Compound, Case, Method, Remark, Result
clean TiN(100) surface, "reaction Mo(MeCp)(CO)2(NO) → O* + C8H7MoNO2* (Mo(MeCp)(CO)2(NO) = dicarbonyl(methylcyclopentadienyl)(nitrosyl)molybdenum) at a full inhibitor layer of butanethiol (bound by BuSH → C4H9S* + ½ H2; 5.6 per nm²), less one molecule per cell,, supercell area of 1.78 nm²", r2SCAN+rVV10, not checked against measurements; the reference layer relaxed to a lower form, adsorbed-product state energy with respect to the isolated reactants -0.07 eV
SiO₂/Si(001) stack, Si atom (bonded to 1 O at 1.64 Å and 3 Si at 2.31 to 2.33 Å; 2.2 Å into the Si from the interface) in a stack, r2SCAN ΔSCF on HSE06 geometries, atoms' shifts narrowly missed their lab check; one small model of the interface; the frozen core made Si's shifts 12% too large in test molecules, Si 2p chemical shift from the average binding energy in the bulk-like region of the elemental Si 0.52 eV
antipolar orthorhombic (Pbca) HfO2 with Ti on 6.25% of the cation sites, "clamped to the polar phase's (001) plane at +3% biaxial strain, in its own lowest orientation, one quasi-random Hf30Ti2O64 cell", r2SCAN+rVV10, -, effective coordination number (ECN) of Ti 5.9; average length of bonds to Ti 2.049 Å; effective coordination number (ECN) of Hf 6.8; average length of bonds to Hf 2.153 Å; effective coordination number (ECN) of O 3.4; average length of bonds to O 2.142 Å
the reaction Hf(NH2)* → Hf* + NH2* on Hf/N-terminated HfN(100), -, harmonic transition-state theory on rev-vdW-DF2, this method missed its lab check on barriers; the program warned about an electronic state, "log10 of the rate constant of the forward reaction in s⁻¹ at 200 °C 0.0; log10 of the rate constant of the forward reaction in s⁻¹ at 300 °C 2.2; log10 of the rate constant of the forward reaction in s⁻¹ at 400 °C 3.8; log10 of the reverse rate coefficient in s⁻¹ per surface site at 300 °C, for unit coverages of the reacting species 11.5"
unsupported (110) nanosheet comprising 3 cationic layers of m-ZrO₂ (P21/c), uncovered surfaces, r2SCAN+rVV10, the same calculation in HSE06 missed its lab check; the k-mesh can miss a band edge, ionization energy from the bulk VBM at the surface with the higher vacuum level 6.06 eV; E_vac − E_VBM(bulk) on the side with the lower vacuum level 5.95 eV
polar orthorhombic (Pca21) HfO2, "(011) film at +1% biaxial strain, uniform polarization reversal through the tetragonal structure", DFT-PBEsol, "not checked against measurements; the tetragonal structure is no minimum here, so the path may pass by others", ferroelectric switching barrier 84.2 meV per formula unit; half of the polarisation reversal 2P_s along the c-axis 52.0 μC cm⁻²
Li/In co-substituted wurtzite ZnO with cation-site fractions of 4.17% Li and 4.17% In, "σ = 0, single SQS configuration, Zn₄₄Li₂In₂O₄₈", DFT-r2SCAN, the same calculation in r2SCAN+rVV10 missed its lab check, "ε∞,⊥ 4.34; electronic contribution-only relative permittivity ε∞,33, 3 ∥ c 4.40"
"Ru(0001), with a quarter layer of O in hcp hollows (2×2)", "surface Ru atom (bonded to 9 Ru, and to Cl of the adsorbate; 1.2 Å below the adsorbate-free surface's top heavy atom) beside intact adsorbed SiMe3Cl, coverage 0.99 per nm²", r2SCAN on r2SCAN+rVV10 geometries, "at best metastable, as a reacted form is lower", "Bader atomic charge q(Ru) in the electronic ground state 0.07 e; final-state partial charge on Ru from Bader analysis, including the charge of the core hole -0.21 e"
"180° domain wall parallel to (112̄0) in Zn₀.₈₃₃Cd₀.₁₆₇O (wurtzite, P6_3mc)", "armchair inversion domain boundary, single random configuration of 240 sites", r2SCAN on r2SCAN+rVV10 geometries, not checked against measurements, domain wall energy per unit area 177 mJ/m²; average activation energy per unit wall area for moving a flat domain wall by one step 132 mJ/m²
aqueous species Au(C₂H₅NO₂)(OH)(H₂O)₂²⁺, "square planar, singlet, ligand bound by 1 amine N, protonated at carboxyl O; ligand, in any protonation state: glycinate", B3LYP-D4/C-PCM with no outer waters, -, O–H bond length of the H with the most positive partial charge 0.978 Å; zero point energy EZP 391.2 kJ/mol; CN(Au) 4
CH₃C(CH₂)N(ads) → CH₂C(CH₂)N(ads) + H(ads) on NiSi(111) with mixed Ni/Si termination, -, r2SCAN+rVV10//rev-vdW-DF2, the same calculation in rev-vdW-DF2 missed its lab check, "ETS − EIS, with the adsorbed reactant as initial state 1.15 eV"
F atom elimination from NiF₂ upon gas-phase electron capture to leave the NiF⁻ anion, -, PBE0-D3(BJ)//ωB97X-D3(BJ), not checked against measurements; a ground state's spin is unsure, thermochemical reaction threshold ΔE(0 K) 3.57 eV